First-principles data

HSE06 predicts that the XPS Ba 3d5/2 signal of Ba3O13V4 [C2/c] has a binding energy E_B (E_VBM = 0) of 772.97 eV.
HSE06 predicts that the XPS Ge 3d5/2 signal of clinoenstatite-type magnesium metagermanate has a binding energy E_B (E_VBM = 0) of 28.95 eV.